Calculated properties

## loss of one H atom from adsorbed NHNH to the Cu(111) surface, leaving NHN* and H*
rev-vdW-DF2 results
remark: not checked against measurements
reaction energy (each species adsorbed separately): 0.37 eV

## diamond cubic silicon, C in an interstitial position adjacent to a substitutional As impurity, charge -1, atom: Si with 1 C at 1.82 Å, 3 Si at 2.31 to 2.44 Å and 1 As at 2.74 Å, 1.8 Å from the defect
r2SCAN ΔSCF results
remark: such values missed their lab check; one k-point can split like atoms by about 0.3 eV; the frozen core may make Si's shifts 10 to 20% too large
core-level Si 2p binding-energy shift (relative to the perfect crystal): -0.33 eV
initial-state part of the Si 2p shift (relative to the perfect crystal): -0.41 eV
final-state (screening) part of the Si 2p shift (relative to the perfect crystal): 0.08 eV

## the gas-phase ligand exchange Si(OCH3)4 + AlH3 → SiH(OCH3)3 + AlH2(CH3O)
transition-state theory with Eckart tunneling on PW6B95-D3(BJ)//ωB97X-D3(BJ) results
remark: not checked against measurements; overstated, as the saddle lies below the reactants
log10 of the rate constant in cm³ molecule⁻¹ s⁻¹ (100 °C, high-pressure limit): -9.7
log10 of the rate constant in cm³ molecule⁻¹ s⁻¹ (200 °C, high-pressure limit): -10.4
log10 of the rate constant in cm³ molecule⁻¹ s⁻¹ (300 °C, high-pressure limit): -10.8
log10 of the rate constant in cm³ molecule⁻¹ s⁻¹ (400 °C, high-pressure limit): -11.2

## free-standing Janus WSSe ML (2H) containing F at one Se site
dielectric-dependent range-separated hybrid r2SCAN results
remark: such values missed their lab check
transition level above valence band (+1/0): 1.31 eV
transition level below conduction band (+1/0): 1.46 eV
transition level relative to the vacuum level (+1/0): -4.81 eV
transition level above valence band (0/-1): 2.37 eV
transition level below conduction band (0/-1): 0.40 eV
transition level relative to the vacuum level (0/-1): -3.75 eV

## gaseous Hf(O)H2, name: dihydridooxohafnium
ωB97X-D3(BJ) results
harmonic wavenumber (mode 1 of 6 in ascending order): 379 cm-1
harmonic wavenumber (mode 2 of 6 in ascending order): 507 cm-1
harmonic wavenumber (mode 3 of 6 in ascending order): 634 cm-1
harmonic wavenumber (mode 4 of 6 in ascending order): 975 cm-1
harmonic wavenumber (mode 5 of 6 in ascending order): 1588 cm-1
harmonic wavenumber (mode 6 of 6 in ascending order): 1621 cm-1

## non-crystalline In–Ga–Zn oxide with [In]:[Ga]:[Zn] = 3:1:1, O atom (bonded to 2 In and 1 Ga; 3.55 Å from the defect) at interstitial H (charge -1; as H on metal; nearest metals In at 1.8 Å, In at 2.2 Å, Ga at 2.9 Å, In at 3.0 Å and Zn at 3.7 Å)
LAK on r2SCAN geometries results
remark: such values missed their lab check; a learned potential made the glass; usually not the lowest form at this charge; includes a lasting rearrangement of the glass
quadrupole coupling C_Q of ¹⁷O: 4.20 MHz

## C₂H₆* dissociation to C₂H₅* + H* over ε-TaN(101̄1) with N termination
rev-vdW-DF2 results
remark: this method missed its lab check
activation barrier from the adsorbed reactant: 0.36 eV
energy of the transition state relative to the gas-phase reactant: -0.22 eV

## interstitially dissolved carbon at the asymmetric 64° boundary between (8 9̄ 1 12) and (3 2 5̄ 1̄8) facing planes in hcp ruthenium, 106 sites prescreened with a machine-learned potential, this one at rank 21 from the most stable, 0.8 solute atoms per square nanometre
RPBE results
remark: not checked against measurements
segregation energy from its most stable site in bulk Ru (negative if bound): -0.82 eV